{"formula": "N substituting for O near the a-SiO2/a-InGaZnO4 interface", "case": "d_int = 3.0 Å (in a-InGaZnO4, from interface #1)", "xc": "r²SCAN", "remark": "one site in one model; shallow levels aren't counted; includes a wider rearrangement of the stack", "energetically favored charge state with the Fermi level at the top of the valence band of amorphous InGaZnO4 [e]": 5, "stable defect charge for the Fermi level at the bottom of the conduction band of amorphous InGaZnO4 [e]": -1}
{"formula": "amorphous indium-gallium oxide (1:5 In:Ga)", "case": "O atom (bonded to 2 In and 1 Ga; 3.08 Å from the defect) at an O vacancy (charge +2; the missing O was bonded to 1 In and 2 Ga; nearest metals Ga at 1.9 Å, In at 2.2 Å, Ga at 2.3 Å, Ga at 3.2 Å and Ga at 3.3 Å)", "xc": "r²SCAN", "remark": "such values missed their lab check; a learned potential made the glass", "C_Q(¹⁷O) [MHz]": 4.71, "asymmetry ηQ of the quadrupole coupling tensor": 0.72}
{"formula": "Ge(111) with a single hydrogen atom chemisorbed on each first-layer germanium atom", "case": "etch step (*Ge)SiF3 + HF(g) + H2O(g) → *GeH + H2O(g) + SiF4(g) (HF breaking the last Si-Ge back bond, with H2O as the proton's relay), supercell cross-section 1.25 nm²", "xc": "RPBE//r2SCAN+rVV10", "remark": "r2SCAN+rVV10 missed its lab check on barriers; other bonds change too", "ΔE‡ relative to the adsorbed reactants [eV]": 1.40, "saddle-point energy relative to the separated-reactant asymptote [eV]": 1.20, "Ea,rev (from adsorbed products) [eV]": 2.23}
{"formula": "attack of the F⁻ ion on Si(SiH3)3–Br (a cluster mimicking halogen-etched silicon) with Si–Br bond cleavage under aqueous conditions", "case": "cluster-continuum, 1 added explicit waters, etchant at 1 M, addition–elimination via an adduct", "xc": "r2SCAN-D4/SMD//B3LYP-D4", "remark": "this method missed its lab check; the change with temperature is unreliable; rough, as its top isn't a saddle; with so few waters the barrier may be far off", "log10 of the per-bond transition state theory rate in s⁻¹ at 80 °C in 1 M etchant": 8.6}
{"formula": "glassy GeS2", "case": "one HCl molecule, at one cell's bottleneck, in a ring of 12 Ge and 12 S atoms, centred 2.68 Å from the nearest atom of the undisturbed glass, closest contact H to S 2.26 Å", "xc": "transition-state theory on r2SCAN+rVV10", "remark": "not checked against measurements; a learned potential made the glass; may hold only below about 10^4 Pa; for the intact gas, which may also react with the glass; the top is approximate, as no saddle converged; uncertain by an order of magnitude or more; a real film may be far more permeable", "common logarithm of that cell's permeation coefficient in mol/(m s Pa) for a dilute gas at 25 °C": -16.6}
{"formula": "AlN(10-10), with one F on each top Al and one H on each top N", "case": "N atom (bonded to 2 C and Hf, and to Al of the surface) of intact adsorbed Hf(NMe2)4, 1.08 nm⁻² coverage", "xc": "r2SCAN on r2SCAN+rVV10 geometries", "Bader charge on N in the ground state [e]": -1.36, "atoms-in-molecules (AIM) charge on N with the core vacancy present and its charge counted [e]": -1.25, "adsorbate Bader electron gain in the core-hole state (overstates charge transfer)": 0.14}
{"formula": "the reactant complex of the gas-phase silylation MoF5 + SiHCl3 → Mo(SiCl3)F4 + HF", "case": "doublet", "xc": "ωB97M-V//ωB97X-D3(BJ)", "remark": "not checked against measurements", "H(298 K) − ΣH(free reactants, 298 K) [kJ/mol]": -24.8}
{"formula": "amorphous In-Ga-Zn oxide (In:Ga:Zn = 1:1:2)", "case": "Zn atom (bonded to 4 O; 3.07 Å from the defect) at an O vacancy holding one H (charge -1; as H on metal; the missing O was bonded to 1 In, 1 Ga and 1 Zn; nearest metals Ga at 1.7 Å, In at 2.2 Å, Zn at 2.4 Å, Zn at 3.1 Å and Zn at 3.2 Å)", "xc": "HSE06 on r2SCAN geometries", "remark": "such values missed their lab check; a learned potential made the glass; it may ionize in a larger cell; metals trap two of the electrons, and in HSE06 such forms are almost never as stable as charge +1", "⁶⁷Zn NQCC (C_Q) [MHz]": -29.7}